| compound | symmetry | system | method | remark | result | observed |
|---|---|---|---|---|---|---|
| PdNi3 | Pmmn, #59 | - | DFT (PBE) | - | density of states within about 0.2 eV of the Fermi level 2.045 states/eV per atom; spin polarisation near the Fermi level -82.58 %; largest spin moment on one atom 0.715 μB | - |
| c-Si | - | - | DFT (PBE) | - | bulk modulus 86 GPa | bulk modulus 98 GPa (diamond) |
| zinc-blende InSb | - | (110) facet, 4.7 Å thick | TPSS | - | computed smallest direct gap 1.394 eV | bulk InSb (cubic, F-43m): band gap 0.18 eV (300 K) |
| NiLaBP | P4/nmm, #129 | - | MACE-MPA-0 (machine-learned potential) | without LO-TO splitting | highest zone-center phonon frequency 542 cm⁻¹ | - |